Computed values

rhombohedral ZnInAsSe (space group R3m), +1% (0001) biaxial strain, out-of-plane dimension fixed | ωB97X (remark: doubtful: the run may have ended in a false, metastable or unconverged electronic or spin state) | computed E_g 4.9 eV
tetragonal CsRb2TaTe4 (space group I-42m) | PBEsol | computed min. direct gap 1.304 eV
triclinic ordered La2Se2.5S0.5 (space group P-1) | PBEsol | bulk modulus B_0 42 GPa
hexagonal Lu2S (space group P63mc) | SevenNet-l3i5 (machine-learned potential) | bulk modulus B_0 68 GPa
TiTa2Nb3 (space group P4/mmm) | PET-OMAD-S (machine-learned potential) | bulk modulus B_0 144 GPa
Nb2GaC MAX phase (space group P63/mmc), +1.6% biaxial strain in the (10-10) plane | PBEsol (remark: without LO-TO splitting) | highest Γ-point phonon frequency 660 1/cm
tetragonal ordered In0.5Al0.5Bi (space group P-4m2), using the InAlSb2 cell parameters | HISS+SOC (remark: doubtful: so small a gap may close between the k-points) | computed E_g 0.1 eV
InGaTeS2 (space group Cmc21) | HSE06+D3(BJ) | direction-averaged hole mass m_h (harmonic mean) 0.487 m_0 | Voigt–Reuss–Hill shear modulus 24.08 GPa | aggregate Young's modulus Y (VRH) 60.61 GPa | frequency of the highest optical mode at Γ in the computed cell 394.9 1/cm | mixing enthalpy with respect to Cmc21 InGaTe3 and Cmc21 InGaS3 4.881 meV atom⁻¹ | Poisson's ratio (Voigt–Reuss–Hill average) 0.259
monoclinic Ni2Cu3 (space group C2/m) | r2SCAN | volume per atom 11 Å3/atom
orthorhombic SiGe2 (space group Pnnm) | HSE06 | frequency of the lowest Γ-point optical mode (negative values denote imaginary frequencies) 62.81 1/cm
orthorhombic ordered Hg0.5Zn0.5S (space group Pmn21) | r2SCAN (remark: doubtful: two programs disagree under PBEsol) | orientation-averaged phonon thermal conductivity at room temperature for isotopically pure material 1.572 W/mK
monoclinic TlHSe (space group Pm), using the CsHSe cell parameters | rev-vdW-DF2 | computed min. direct gap 1.525 eV
cubic ScNi5 (space group F-43m), (111) in-plane biaxial strain of -0.8% | PBEsol (remark: without LO-TO splitting) | highest Γ-point phonon frequency 422 1/cm
Ba10CaLa (space group I4/mmm), -2% biaxial strain in the (100) plane | r2SCAN | frequency of the lowest Γ-point optical mode (negative values denote imaginary frequencies) 26.42 1/cm
SrCaSc4O8 (space group F-43m) | PBEsol | ΔE_f -3.4 eV atom⁻¹
RbKH2Cl4 (space group I422) | LDA | Voigt–Reuss–Hill shear modulus 10.06 GPa | aggregate Young's modulus Y (VRH) 26.04 GPa | frequency of the highest optical mode at Γ in the computed cell 1180 1/cm | Poisson's ratio (Voigt–Reuss–Hill average) 0.294 | isotropic aggregate V_P 3.739 km/s | transverse wave speed c_T in a polycrystalline solid 2.019 km/s